1. SiGe (P3m1), uniaxial strain ε = +2% along [0001]: r2SCAN calculated band gap 0.61 eV; vs experiment: Si0.5Ge0.5 (alloy, amorphous): optical gap 1.43 eV (film, hydrogenated a-Si,Ge:H, about 50 at.% Ge, magnetron sputtered, Tauc plot)
2. AgCo (P-6m2), in the RhCo lattice: PBE calculated band gap 0.00 eV
3. H₂NiO₂ (P3m1): r²SCAN+rVV10 (remark: not the ground state) bulk modulus 62 GPa; vs experiment: H2NiO2 (P-3m1): bulk modulus 88 GPa
4. HfVO₄ (P2₁/c): PBE+U calculated band gap 1.32 eV
5. HfSeTe (P2/m), uniaxial strain ε = -1.2% along [100]: PBE+D3(BJ) longest distance from Te to its first shell of neighbours 2.865 Å, mean transverse strain 0.097 %
6. PdBi (P6₃/mmc): LDA density of states within about 0.2 eV of the Fermi level 0.472 states/eV per atom
7. ZrPtSi₂ (Pmc2₁): PBEsol longest distance from Si to its first shell of neighbours 3.049 Å
8. WMoSe4 (P-6m2), -1.2% biaxial strain in the (0001) plane: GFN1-xTB (tight binding) lowest optical phonon at the zone centre (negative if imaginary) 20.61 cm⁻¹